Simulation summary

Calculations on Ta3Te2 (space group Aem2) with MACE-MPA-0 (machine-learned potential) yield a volume of 26.9 Å³ per atom.